Calculated properties

When a single C atom inserted into amorphous Ta75Si25 (in one cell, at the highest saddle of the easiest endless path, with nearby atoms Ta 2.02, Ta 2.05, Ta 2.11, Ta 2.30, Ta 2.33 Å away, without zero-point energy) is calculated with RPBE on rescaled r²SCAN geometries (remark: not checked against measurements; for H in metallic glasses such barriers are mostly above the measured ones; a learned potential made the glass), the activation energy of permeation (per atom, from diamond) is 0.56 eV.
We ran PBEsol on HSE06 geometries on a hydrogen–scandium defect pair (H_i–Sc_Hf) in o-HfO2 [Pca21] (charge -1, spin 1/2, about C1 symmetry, nucleus: Hf with 7 O at 2.03 to 2.27 Å, 4.71 Å from the atom with the most spin) (remark: this charge is never the stable one; the electron may be partly the host's own) and found that its net spin on the atom (in its Voronoi cell) is 0.007 electrons.
We ran r²SCAN on HSE06 geometries on titanium at the aluminum position in wurtzite AlN [P63mc] (charge 0, spin 1/2, about Cs symmetry, nucleus: Ti with 4 N at 1.96 to 2.06 Å, part of the defect and with the most spin) (remark: not checked against measurements) and found that its quadrupole coupling eQVzz/h of ⁴⁷Ti is 36.2 MHz.
When Al(CH3)2I on the Al/Cu-terminated η2-CuAl(001) surface, with a the longest and b the shortest cell axis is calculated with rev-vdW-DF2 (remark: this method missed its lab check on binding energies), the harmonic free energy of adsorption at 10 Pa (200 °C) is -0.32 eV, the harmonic free energy of adsorption at 10 Pa (300 °C) is -0.03 eV and the harmonic free energy of adsorption at 10 Pa (400 °C) is 0.25 eV.
When a nickel–indium defect pair (Ni_i–In_Si) in Si-I (charge 0, spin 1/2, about Cs symmetry, nucleus: Si with 3 Si at 2.33 to 2.35 Å, 1 Ni at 2.35 Å and 1 In at 2.68 Å, 2.35 Å from the atom with the most spin, mean of 2 alike) is calculated with HSE06 hybrid DFT, the net spin on the atom (in its Voronoi cell) is 0.086 electrons, the net s spin on the atom (in its PAW sphere) is 0.001 electrons and the net p spin on the atom (in its PAW sphere) is 0.031 electrons.
When an O atom (bonded to 1 In, 1 Ga and 1 Zn; 2.63 Å from the defect) at an O vacancy with one H 4.1 Å away (charge -1; as H on metal; the missing O was bonded to 2 Ga and 1 Zn; the metals nearest to the vacant site are In at 2.0 Å, In at 2.1 Å, In at 2.4 Å, Ga at 2.8 Å and Ga at 3.5 Å) in amorphous InGaZnO4 is calculated with r2SCAN meta-GGA (remark: such values missed their lab check; a learned potential made the glass; it may ionize in a larger cell; metals trap two of the electrons, and in HSE06 such forms are almost never as stable as charge +1), the quadrupole coupling C_Q of ¹⁷O is 5.73 MHz and the field-gradient asymmetry η is 0.13.
We ran HSE06 hybrid DFT on gold at the lithium position in LiNbO3-type LiTaO3 (chemical potentials referenced to the elemental phases) (remark: not checked against measurements) and found that its formation energy with Fermi level in mid gap is 5.89 eV, its most stable charge with Fermi level in mid gap is 0.00 e, its formation energy with Fermi level at valence band top (charge +4) is -2.22 eV, its formation energy with Fermi level at valence band top (charge +2) is 1.42 eV and its formation energy with Fermi level at valence band top (charge 0) is 5.89 eV.
When anatase-type TiO2 with Ti-site co-doping by 2 In and 1 Mo per 16 formula units (lowest-energy config. found, stress σ = 0, s.g. C2) is calculated with DFT (PBEsol) (remark: not checked against measurements), the lowest zone-center optical phonon (48-atom cell, no LO-TO splitting) is 49 cm-1 and the highest zone-center optical phonon (48-atom cell, no LO-TO splitting) is 846 cm-1.
We ran DFT (PBEsol) on the band of the bend of OH bonded to Si (mixed with the Si-O stretch of OH bonded to Si; the 4th highest in wavenumber of 4 such; one mode per cell) at the reacting site after the step O-H* + Si(nPr)(OMe)3 → O-Si(nPr)(OMe)2* + MeOH on Q³ α-cristobalite SiO2(101) surface (4.9 SiOH nm⁻²) (supercell cross-section 1.6 nm²) (remark: not checked against measurements; the product may have lower forms) and found that its infrared intensity (per cell, field normal to the surface) is 0.0 km/mol.
We ran HSE06 on r²SCAN geometries on a Ga atom (bonded to 5 O; 3.12 Å from the defect) at an O vacancy with one H 3.5 Å away (charge -1; as H on metal; the missing O was bonded to 2 In and 1 Zn; the metals nearest to the vacant site are In at 1.6 Å, Zn at 1.7 Å, Zn at 1.8 Å, In at 3.6 Å and Zn at 4.0 Å) in amorphous indium gallium zinc oxide with an atomic ratio of In:Ga:Zn = 2:1:2 (remark: such values missed their lab check; a learned potential made the glass; metals trap two of the electrons, and in HSE06 such forms are almost never as stable as charge +1) and found that its quadrupole coupling C_Q of ⁷¹Ga is 25.9 MHz.
We ran RPBE ΔSCF on r²SCAN+rVV10 geometries on a surface Ni atom (bonded to 4 Si, and to Cl of the adsorbate; 0.1 Å above the adsorbate-free surface's top heavy atom) beside intact adsorbed SiCl2 on clean (010)-oriented NiSi surface (Pnma convention, b shorter than a and c) (0.89 nm⁻² coverage) (remark: its lab check passed, but had no case like this; the thin slab distorts; the surface is metastable, as it has a lower form; its calibration, in a metal, may not carry over; at best metastable, as a reacted form is lower) and found that its core-level Ni 2p3/2 binding energy (from the Fermi level, calibrated to one measured line) is 852.79 eV.
When a Zn atom (bonded to 4 O; 3.07 Å from the defect) at interstitial H (charge +1; as a hydroxyl; nearest metals Zn at 2.3 Å, Zn at 2.4 Å, Zn at 2.5 Å, Zn at 2.6 Å and Zn at 3.1 Å) in non-crystalline In-Zn oxide of metal composition In:Zn = 1:5 is calculated with r2SCAN meta-GGA (remark: such values missed their lab check; a learned potential made the glass), the quadrupole coupling C_Q of ⁶⁷Zn is 10.0 MHz and the field-gradient asymmetry η is 0.57.
When an O atom (neighbours In at 2.12 Å (which has 6 O), In at 2.15 Å (3 O), In at 2.19 Å (6 O); 3.67 Å from the defect) at an O vacancy (charge 0; the missing O was bonded to 4 In; nearest metals In at 1.8 Å, In at 2.1 Å, In at 2.3 Å, In at 2.7 Å and Ga at 3.7 Å) in non-crystalline In-Ga oxide of metal composition In:Ga = 2:1 is calculated with r²SCAN with half a core hole (remark: such values missed their lab check; a learned potential made the glass), the shift of the onset of the O K-edge absorption (relative to the same atom without the defect) is -0.11 eV and the shift of the centroid of the O K-edge absorption (relative to the same atom without the defect) is -0.14 eV.
When Sr-substituted polar orthorhombic Hf0.5Zr0.5O2 with Sr on 3.12% of cation sites and 1.56% of the O sites vacant to compensate it ((111)-oriented film at 0% epitaxial strain, biaxial, one Zr16Hf15SrO63 special quasirandom structure, uniform switching in which polar layers become spacers and vice versa) is calculated with DFT (PBEsol) (remark: the same calculation in r2SCAN+rVV10 missed its lab check; real films switch at far lower fields), the intrinsic coercive field from the path's steepest slope (forward) is 10.9 MV/cm and the intrinsic coercive field from the path's steepest slope (backward) is 9.9 MV/cm.
When CN* → C* + N* on Si/Ti-terminated Ti5Si3(0001) is calculated with harmonic transition-state theory on RPBE//rev-vdW-DF2 (remark: the program warned about an electronic state; an adsorbed atom has sunk below the surface), the log10 of the backward rate constant in s⁻¹ (300 °C, per site at unit coverages) is -40.6.
We ran DFT (PBEsol) on rutile TiO2 with 2 Ti replaced by Sc and 1 oxygen vacancy in a supercell of 8 formula units ((110) layer lattice-matched by strain to MoO2, lowest in energy of the arrangements tried, Cm space group) (remark: not checked against measurements; for one orientation of the dopants; the film keeps a shear from its dopants' order) and found that its strain imposed on the film's plane through the basal lattice constant (positive if tensile) is 4.28 % and its strain imposed on the film's plane through lattice constant c (positive if tensile) is -8.86 %.
When Tb-substituted polar orthorhombic ZrO2 with Tb on 6.25% of cation sites and 1.56% of the O sites vacant to compensate it (σ = 0, Zr30Tb2O63 SQS (one configuration), homogeneous P reversal through Pbcm, O anions traversing the metal planes) is calculated with r²SCAN+rVV10 (remark: not checked against measurements), the switching barrier is 143.2 meV per formula unit, the energy of the reversed state relative to the start, with the dopants left in place is 15.2 meV per formula unit and the spontaneous polarization (half the charge switched along c) is 67.5 μC/cm².
When the reaction Al(CH3)3(g) → Al(CH3)2* + CH3* (dissociative adsorption; Al(CH3)2 goes to the P atom and CH3 to the Ga atom) at the two atoms of one dimer (bare Ga and bare P) on clean GaP(001)-(2×4) with surface heterodimers (periodic surface cell, 2.36 nm²) is calculated with r²SCAN+rVV10 (remark: not checked against measurements), the adsorption energy before reaction (negative if bound) is -1.40 eV and the reaction energy (from the separated reactants to the product) is -1.36 eV.
We ran HSE06 hybrid DFT on oxygen vacancy (V_O) close to the interface between amorphous La2O3 and amorphous HfO2 (interface 2, depth 3.2 Å into a-HfO2, 3 hafnium neighbors) (remark: one site in one model) and found that its net spin moment (charge state -1) is 1 μB, its shortest distance across the vacancy, Hf-Hf (charge state -1) is 3.22 Å and its largest Hirshfeld spin of one atom, on Hf (charge state -1) is 0.40 μB.
When the reaction Rh(EtCp)(chd)(g) + 7/2 N2H4(g) → Rh(s) + C6H6(g) + 7 HCN(g) + 9 H2(g) (chd: 1,3-cyclohexadiene) is calculated with optB88-vdW//rev-vdW-DF2 (remark: this method missed its lab check, putting depositions too far uphill), the electronic reaction energy is 7.65 eV, the reaction free energy with each gas at 1 bar (200 °C) is -3.16 eV, the reaction free energy with each gas at 1 bar (300 °C) is -4.91 eV and the reaction free energy with each gas at 1 bar (400 °C) is -6.68 eV.
We ran DFT (PBEsol) on the band of the rock of NH2 bonded to Si (one mode per cell) at the reacting site after the step N-H* + SiMe3Cl → N-SiMe3* + HCl on β-Si3N4(0001) with 6.0 NH2 and 6.0 NH per nm² (1.5 nm² cell) (remark: not checked against measurements; the product may have lower forms; rough, from few k-points) and found that its infrared intensity (per cell, summed over both in-plane directions) is 140 km/mol.
When gaseous W(SiMe3)F5 (name: pentafluoro(trimethylsilyl)tungsten) is calculated with binary-encounter-Bethe (BEB) theory on G0W0 levels//ωB97X-D3(BJ) (remark: not checked against measurements), the total electron-impact ionization cross section at 70 eV is 21.8 Å², the total electron-impact ionization cross section at 100 eV is 22.1 Å², the total electron-impact ionization cross section at 200 eV is 18.8 Å², the total electron-impact ionization cross section at 500 eV is 11.7 Å² and the total electron-impact ionization cross section at 1000 eV is 7.27 Å².
We ran rev-vdW-DF2 on AlClI2 adsorbate on Al/Cu-terminated θ-phase CuAl2(101) (remark: some starts fell apart, so it may be short-lived) and found that its shortest bond from adsorbate Al to surface Cu is 2.34 Å, its shortest bond from adsorbate Al to surface Al is 3.16 Å, its shortest bond from adsorbate I to surface Al is 2.69 Å, its Al-Cl bond length within the adsorbate is 2.13 Å and its longest Al-I bond length within the adsorbate is 2.87 Å.
We ran LAK on r²SCAN geometries on a Ga atom (bonded to 5 O; 2.56 Å from the defect) at interstitial H (charge -1; as a hydroxyl; nearest metals Ga at 2.4 Å, Ga at 2.6 Å, Zn at 2.7 Å, Ga at 2.8 Å and In at 3.0 Å) in amorphous indium gallium zinc oxide with an atomic ratio of In:Ga:Zn = 1:4:1 (remark: such values missed their lab check; a learned potential made the glass; it may ionize in a larger cell; metals trap two of the electrons, and in HSE06 such forms are almost never as stable as charge +1) and found that its quadrupole coupling C_Q of ⁷¹Ga is 14.4 MHz.